DFT results

AlP (F4̄3m, #216), tensile loading in the [111] direction, uniaxial stress state | r2SCAN meta-GGA | length of the most stretched Al–P bond at 0% tensile strain 2.370 Å | length of the most stretched Al–P bond at 1% tensile strain 2.384 Å | length of the most stretched Al–P bond at 2.5% tensile strain 2.405 Å | length of the most stretched Al–P bond at 5% tensile strain 2.445 Å | length of the most stretched Al–P bond at 7.5% tensile strain 2.492 Å | length of the most stretched Al–P bond at 10% tensile strain 2.547 Å